β-Si3N4, H interstitial next to Si-site Ti, spin-polarized, total moment 1 μB at charge state 0 and 0 μB at charge state -1, not the lowest-energy structure but a metastable one at charge state -1 by HSE06 + one-dimensional multiphonon theory (remark: a lower electronic state was found; such values missed their lab check badly, and real capture can be far faster) => direct MPE electron capture cross section at 300 K (initial charge 0) 1.2e-14 cm², direct MPE electron capture cross section at 150 K (initial charge 0) 1.8e-14 cm², direct MPE electron capture cross section at 450 K (initial charge 0) 9.2e-15 cm², electron capture coefficient Cn at 300 K by direct multiphonon capture, initial charge state 0 1.7e-07 cm³/s, activation energy of the electron capture cross-section near 300 K, charge state 0 -0.02 eV
a-InZnO (In:Zn = 1:5), O atom (neighbours Zn at 1.93 Å (which has 3 O), Zn at 1.94 Å (4 O), Zn at 2.01 Å (4 O), Zn at 2.13 Å (4 O); 1.95 Å from the defect) at an O vacancy (charge +2; the missing O was bonded to 4 Zn; nearest metals Zn at 2.1 Å, Zn at 2.4 Å, Zn at 2.5 Å, Zn at 3.1 Å and Zn at 3.2 Å), 1 eV smearing, energy calibration from the experimental ZnO peak position by r2SCAN with a full core hole (remark: not checked against measurements; a learned potential made the glass; includes a lasting rearrangement of the glass) => peak absorption cross section at the oxygen K edge (1st peak out of 2) 1.18 Mb, O K-edge absorption cross section at the 2nd of 2 peaks 0.61 Mb
monoclinic ZrO2 [P21/c], Mn on Zr's site, charge +1, spin 2, about C1 symmetry, nucleus: O with 1 Mn at 1.89 Å and 3 Zr at 2.19 to 2.32 Å, 1.89 Å from the atom with the most spin by HSE => oxygen-17 hyperfine interaction tensor eigenvalue closest to zero -0.63 MHz, intermediate-magnitude principal value of the ¹⁷O hyperfine tensor -0.97 MHz, oxygen-17 hyperfine interaction tensor eigenvalue farthest from zero 9.02 MHz, core-polarization contribution to the ¹⁷O isotropic hyperfine coupling constant -1.21 MHz
TiAl [P4/mmm], L1_0 structure, deformed only along the normal to (001), lattice in the plane held by r²SCAN (remark: run without spin, though a magnetic state lies lower at the highest stress) => ΔV/V0 at 1.2% tensile strain 1.2 %, ΔV/V0 at 3% tensile strain 3.0 %
a-InGaO (In:Ga = 1:2), Ga atom (bonded to 5 O; 2.36 Å from the defect) at interstitial H (charge -1; as a hydroxyl; nearest metals Ga at 2.4 Å, Ga at 2.6 Å, In at 2.6 Å, Ga at 2.7 Å and In at 3.0 Å) by r²SCAN (remark: such values missed their lab check; a learned potential made the glass; metals trap two of the electrons, and in HSE06 such forms are almost never as stable as charge +1) => nuclear quadrupole coupling constant C_Q of ⁷¹Ga 10.8 MHz, quadrupole asymmetry parameter η 0.77
W [Im-3m], unsupported (110) film with a thickness of 1.12 nm, made, 5 atomic layers thick, top surface covered by an ordered oxygen overlayer at 7 atoms nm⁻², T = 300 K, current ∥ [1-1-1] by PBEsol on rescaled r2SCAN geometries (remark: not checked against measurements) => width-normalised Sharvin conductance GSh/W 12.5 G₀/nm, ballistic conductance normalised to cross-sectional area 0.868 ×10¹⁵ S/m², ballistic conductance per unit area relative to bulk 0.911, conductivity ratio σ/σ_bulk assuming equal, constant relaxation times 0.602, G_bal/G_bal,clean along the same crystal direction 0.708
AlSb, Ni interstitial, charge-neutral by PBEsol (partly with r2SCAN force constants) + T-matrix (remark: not checked against measurements) => minimum resonant phonon-scattering frequency, sharp or broad, from the phase shifts δ(ω) 1.6 THz
fluorinated monoclinic HfO2(-111), with 18.3 F per nm², Ta atom (bonded to 5 N) of intact adsorbed Ta(NMe2)5, coverage 0.76 per nm² by HSE06 ΔSCF on r2SCAN+rVV10 geometries (remark: not checked against measurements; the surface is metastable, as it has a lower form; a bond of the surface opens; less sure for a transition metal in a compound) => Ta 4f7/2 binding-energy shift from the gas-phase Ta(NMe2)5 reference (Ta bonded to 5 N) 3.56 eV